First-principles data

r²SCAN gives TaNb2As (I-4) a mean interband ε2 from 800 to 2500 nm of 53.